Computed values

HSE06 (partly with r2SCAN force constants) + T-matrix and Boltzmann transport predicts that Zn_{In} in cubic indium sesquioxide (In(C2) site, +3 charge state, 2 unpaired electrons, without free-carrier scattering) (remark: the same calculation in r2SCAN missed its lab check on dopants that give free carriers; the defect's scattering is probably a little low; leaves out scattering by the defect's spin or reorientation; rough, as it's largely extrapolated to long waves; rough, as an atom is too loosely held to be harmonic) has a κ_L at 300 K with 1 × 10²¹ defects/cm³ of 4.29 W/(m K).

HSE06 (partly with r2SCAN force constants) + T-matrix and Boltzmann transport predicts that W_{Ge} in tetragonal germanium oxide (q = +1, spin 1/2, defects at 1×10²⁶ m⁻³, phonon-electron scattering omitted, mean over crystal directions) (remark: the same calculation in r2SCAN missed its lab check on dopants that give free carriers; the defect's scattering is probably a little low; leaves out scattering by the defect's spin or reorientation) has a lattice contribution to thermal conductivity at 300 K including boundary scattering with L_b = 20 nm of 13.4 W/(m K), a lattice contribution to thermal conductivity at 300 K including boundary scattering with L_b = 100 nm of 22.0 W/(m K) and a lattice contribution to thermal conductivity at 300 K including boundary scattering with L_b = 1000 nm of 32.0 W/(m K).

PBEsol (partly with r2SCAN force constants) + T-matrix and Boltzmann transport predicts that Co on Sn's site in rutile SnO2 in P42/mnm (neutral, 1 unpaired electron, averaged over directions) (remark: the same calculation in r2SCAN missed its lab check; leaves out scattering by the defect's spin or reorientation; sensitive to a small gap between the defect's levels) has a lattice thermal conductivity at 300 K for a defect concentration of 1 × 10¹⁷ cm⁻³ of 38.4 W/(m K), a κ_L at 300 K with 1 × 10¹⁸ defects/cm³ of 38.3 W/(m K), a lattice thermal conductivity κ_l (300 K, 1e19 defects/cm³) of 37.4 W/(m K), a lattice thermal conductivity κ_L (300 K, 1e20 defects/cm³) of 31.7 W/(m K) and a κ_L at 300 K with 1 × 10²¹ defects/cm³ of 18.0 W/(m K).

PBEsol (partly with r2SCAN force constants) + T-matrix and Boltzmann transport gives Mo_{Al} in AlSb (aluminium antimonide) in F4̄3m (q = +1, S = 2/2, without phonon–carrier scattering, n_def = 1×10²⁰ cm⁻³) (remark: the same calculation in r2SCAN missed its lab check on dopants that give free carriers; the defect's scattering is probably a little low; leaves out scattering by the defect's spin or reorientation) a lattice contribution to thermal conductivity at 300 K including boundary scattering with L_b = 20 nm of 3.68 W/(m K), a lattice contribution to thermal conductivity at 300 K including boundary scattering with L_b = 100 nm of 7.23 W/(m K) and a lattice contribution to thermal conductivity at 300 K including boundary scattering with L_b = 1000 nm of 13.3 W/(m K).

PBEsol (partly with r2SCAN force constants) + T-matrix and Boltzmann transport gives B_{Se} in zinc-blende ZnSe in F4̄3m (-1 charge state with 2 unpaired e⁻, excluding scattering by free carriers) (remark: the same calculation in r2SCAN missed its lab check on dopants that give free carriers; the defect's scattering is probably a little low; leaves out scattering by the defect's spin or reorientation; from a small supercell, whose images affect the defect strongly) a lattice thermal conductivity at 300 K for a defect concentration of 1 × 10¹⁷ cm⁻³ of 18.1 W/(m K), a κ_L at 300 K with 1 × 10¹⁸ defects/cm³ of 18.1 W/(m K), a lattice thermal conductivity κ_l (300 K, 1e19 defects/cm³) of 17.5 W/(m K), a lattice thermal conductivity κ_L (300 K, 1e20 defects/cm³) of 13.7 W/(m K) and a κ_L at 300 K with 1 × 10²¹ defects/cm³ of 6.54 W/(m K).

r2SCAN + T-matrix and Boltzmann transport gives Oᵢ in hexagonal indium(III) nitride (orientation-averaged, net charge +1 e, 1 unpaired e⁻, free-carrier scattering not included) (remark: this method missed its lab check on dopants that give free carriers; the defect's scattering is probably a little low; leaves out scattering by the defect's spin or reorientation; rough, as an atom is too loosely held to be harmonic) a lattice thermal conductivity at 300 K for a defect concentration of 1 × 10¹⁷ cm⁻³ of 118 W/(m K), a κ_L at 300 K with 1 × 10¹⁸ defects/cm³ of 116 W/(m K), a lattice thermal conductivity κ_l (300 K, 1e19 defects/cm³) of 100 W/(m K), a lattice thermal conductivity κ_L (300 K, 1e20 defects/cm³) of 55.3 W/(m K) and a κ_L at 300 K with 1 × 10²¹ defects/cm³ of 20.0 W/(m K).

r2SCAN + T-matrix and Boltzmann transport predicts that Te_{Si} in diamond cubic elemental silicon in Fd3̄m (electrically neutral, 1x10^20 defects/cc) (remark: this method missed its lab check; rough, as its electronic state depends on the k-points; sensitive to a small gap between the defect's levels) has a lattice thermal conductivity κ_L at 300 K in the mass-only approximation for defect scattering of 73.3 W/(m K) and a LTC at 300 K with the defect modelled solely by changes in interatomic force constants of 80.8 W/(m K).

PBEsol (partly with r2SCAN force constants) + T-matrix and Boltzmann transport gives H_{Sb} in gallium(III) antimonide-I (charge state 0, optimized geometry with off-center H, similar to an interstitial-vacancy complex) (remark: the same calculation in r2SCAN missed its lab check; rough, as it's largely extrapolated to long waves; from a small supercell, whose images affect the defect strongly; the host's gap nearly or wholly closes in this functional; rough, as an atom is too loosely held to be harmonic) a κ_L at 300 K with 1 × 10²¹ defects/cm³ of 2.06 W/(m K).